DFT results

1. Pt6Ni5Si (C2/m), Ag substituting for Ni (site 3 of 3), 1 in 15: DFT (PBEsol) (remark: doubtful) substitution energy 1.1 eV
2. intermetallic Ti6CuAl (P-6m2), neutral Ti_i defect, periodic cell with 24 atoms: HSEsol average DOS within approximately ±0.4 eV of the Fermi level 0.737 states/eV per atom
3. In4Se3S (P-3m1), neutral Se vacancy (site 1 of 3), 48-atom cell, from the pure elements: r2SCAN+D3(BJ) defect formation enthalpy ΔHf 2.6 eV
4. BaAg2Te2 (barium silver telluride) (Pnma), (010) slab, film thickness 6.9 Å: mBEEF VBM depth below vacuum 4.3 eV
5. PbBi2Po4 (R-3m): DFT (LDA) E_form -0.2 eV atom⁻¹
6. Mg2Rh4SnGe (magnesium rhodium tin germanide) (P4/mmm), neutral O_i defect, 32-atom supercell, referenced to the pure elements: DFT (PBEsol) defect formation enthalpy ΔHf -0.4 eV
7. Co2CuAl3 (P4/mmm): DFT (r2SCAN) G_VRH 108.0 GPa, Young's modulus (Voigt–Reuss–Hill average) 268.3 GPa, elastic stiffness constant C11 294.0 GPa, elastic stiffness constant C12 114.5 GPa, elastic stiffness constant C13 128.4 GPa, elastic stiffness constant C33 234.4 GPa
8. ordered Si0.5Sn0.5 (P-3m1), (10-10) slab, 14.7 Å film with H-terminated surfaces: hybrid DFT (HSE06) theoretical band gap 1.2 eV
9. Ni5Si (nickel silicide), thin film exposing the (010) face, roughly 11 Å in thickness, outermost Ni sites occupied by Pt: DFT (PBEsol) theoretical band gap 0.0 eV
10. hexagonal GaTe (P63/mmc), Co substituting for Ga, 1 in 16: RS-DDH M_tot per cell 2 Bohr magnetons, highest spin magnetic moment among all atomic sites 2.119 Bohr magnetons
11. Ti2NiAu (P4mm): hybrid DFT (HSE06) average DOS within approximately ±0.4 eV of the Fermi level 0.501 states/eV per atom
12. KCuO2 (Cmcm), (100) surface, 8.9 Å film: HSEsol VBM depth below vacuum 5.0 eV
13. CPSb2Ti4 (P-3m1), neutral V_C defect, 32-atom supercell, referenced to the pure elements: DFT (LDA) (remark: doubtful: it includes the strain energy of another functional's geometry) defect formation enthalpy ΔHf 2.6 eV
14. intermetallic Ta3W3Mo (Cm), Nb_W defect (site 1 of 3), 1-in-12 replacement: SG4 (remark: doubtful: it includes the strain energy of another functional's geometry) substitution energy 0.0 eV
15. hexagonal GaO3Y (P6_3cm), Hf_Ga defect, 1-in-6 replacement: rev-vdW-DF2 theoretical widest band gap in the vicinity of the Fermi level 2.921 eV, theoretical E_LUMO − E_HOMO 0.000 eV
16. ZrMnIrGe (zirconium manganese iridium germanide) (F-43m): hybrid DFT (HSE06) hole eff. mass (directional harmonic avg.) 0.295 m_e
17. Ca2Au10AlGa (P-4m2): DFT (LDA) average DOS within approximately ±0.4 eV of the Fermi level 0.353 states/eV per atom
18. intermetallic TiPd2Au4 (C2/m), (100) slab, film thickness 9.0 Å: DFT (PBEsol) WF 5.0 eV
19. Ba2Ru7O18 (barium ruthenium oxide) (P-1), Ge_O defect (site 3 of 9), 1-in-18 replacement: DFT (PBEsol) substitution energy 2.4 eV
20. intermetallic Nb3W5 (Im-3m), neutral V_W defect (next to 8 W), periodic cell with 32 atoms: HSE03 average DOS within approximately ±0.4 eV of the Fermi level 0.604 states/eV per atom
21. intermetallic Hf2Zn3In (Fmmm), neutral V_Hf defect (next to 2 Hf, 4 In and 8 Zn), periodic cell with 36 atoms: DFT (r2SCAN) average DOS within approximately ±0.4 eV of the Fermi level 0.473 states/eV per atom
22. MnHgC4N4Se4 (I-4), Ga substituting for C, 1 in 8: N12 M_tot per cell 7 Bohr magnetons, highest spin magnetic moment among all atomic sites 4.167 Bohr magnetons
23. MgY2CrB (P4/mmm): DFT (r2SCAN) unit cell dimension a 5.202 Å, cell parameter along the c axis 4.129 Å, ρ_calc 3.937 g/cm^3, average distance from each atom to its closest neighbor 2.530 Å, average distance from Cr to its 2 nearest neighbors 2.065 Å
24. intermetallic Y4Ru3Ni (I4/mmm), (100) slab, film thickness 9.5 Å: DFT (PBEsol) average DOS within approximately ±0.2 eV of the Fermi level 0.869 states/eV per atom